DFT results

formula	system	functional	remark	O 1s binding energy shift in the initial-state approximation, relative to the O mean in the pristine film [eV]	defect-induced initial-state shift in the O 1s binding energy of the same atom [eV]
glassy InGaZnO4	O atom (bonded to 3 Ga; 3.28 Å from the defect) at interstitial H (charge -1; as a hydroxyl; nearest metals In at 2.6 Å, Zn at 2.6 Å, Ga at 2.7 Å, Ga at 2.8 Å and In at 3.0 Å)	DFT (r2SCAN)	not checked against measurements; a learned potential made the glass; metals trap two of the electrons, and in HSE06 such forms are almost never as stable as charge +1; includes a lasting rearrangement of the glass; without the cell's charged background, about 0.2 eV higher per unit of positive charge; with the core hole its sign may differ	0.24	-0.06